| Crystal | Case | Functional | Remark | Reaction barrier, largest energy increase from a minimum to a saddle [eV] | ΔE‡ measured from the infinitely separated reactants [eV] | Reverse barrier (largest rise from a minimum to a saddle) [eV] |
|---|---|---|---|---|---|---|
| α-cristobalite SiO$_{2}$(101) surface with a single-silanol density of 4.9 nm⁻² | reaction O-WF5* + H2O + H2O → O-WF4(OH)* + HF + H2O (co-reactant's ligand exchange; following O-H* + WF6 → O-WF5* + HF; the grafted W is bonded to one O of the surface), surface cell area 1.63 nm² | RPBE//r2SCAN+rVV10 | r2SCAN+rVV10 missed its lab check on barriers | 1.32 | 0.58 | 1.21 |